Crystal  Space group  System  Functional  Remark  Result
orthorhombic BaPd3Ge  Imma, no. 74  neutral palladium vacancy (site 2 of 2), 30-site supercell  mBEEF  -  average DOS within approximately ±0.4 eV of the Fermi level 0.395 states/eV per atom
Ba3Ru2BiO9  P-3m1  B substituting for O (next to 1 Ru), 1 in 18  r2SCAN  -  lattice parameter along the a axis 5.894 Å; lattice constant c 7.361 Å; mean distance between the dopant and the closest atom 1.766 Å; relative change in volume per atom 3.157 %
(100) tetragonal Rb2CdSnTe4 surface  I-42m, no. 121  slab thickness = 13.1 Å  PBEsol  -  theoretical minimum direct band gap 1.084 eV
trigonal Mg2Al2S2Se3  P-3m1, no. 164  -  r2SCAN+rVV10  doubtful: it includes the strain energy of another functional's geometry  ΔHf -1.34 eV per atom